Simulation summary

- CeCu2Si2 [#139]: HSE06+D3 (remark: in its own antiferromagnetic order) magnetic moment per atom 0.0 μB/atom
- VCl3 [R-3]: HSE06+D3 magnetic moment per atom 0.5 μB/atom
- USi2 [#141]: HSEsol (remark: in its own antiferromagnetic order) magnetic moment per atom 0.0 μB/atom
- rutile NiF2 [#136]: PBE+D3 (remark: D3 may have made this false; in its own antiferromagnetic order) magnetic moment per atom 0.0 μB/atom